{"formula": "hexagonal Hf3SbN2", "sg": "P6_3/mmc", "xc": "r2SCAN", "volumetric mass density [g/cm^3]": 12.76, "E_compound − E_competing phases [meV atom⁻¹]": 202, "atomization energy per atom [eV/atom]": 6.49, "DOS(EF) [per eV per atom]": 0.46}
{"formula": "tetragonal InN (indium nitride)", "sg": "P4_2/mnm", "xc": "r2SCAN+rVV10", "volumetric mass density [g/cm^3]": 6.62, "E_compound − E_competing phases [meV atom⁻¹]": 53, "atomization energy per atom [eV/atom]": 3.82, "measured": "InN (P63mc): density = 6.88 g/cm³; InN (wurtzite, P63mc): cohesive energy = 3.99 eV per atom"}
{"formula": "monoclinic Y3SbTe6", "sg": "C2/m", "xc": "r2SCAN+rVV10", "volumetric mass density [g/cm^3]": 5.53, "E_compound − E_competing phases [meV atom⁻¹]": 71, "atomization energy per atom [eV/atom]": 4.31}
{"formula": "orthorhombic silver antimonide (Ag5Sb)", "sg": "Pmmn", "xc": "r2SCAN", "volumetric mass density [g/cm^3]": 9.82, "E_compound − E_competing phases [meV atom⁻¹]": 39, "atomization energy per atom [eV/atom]": 2.78, "DOS(EF) [per eV per atom]": 0.28}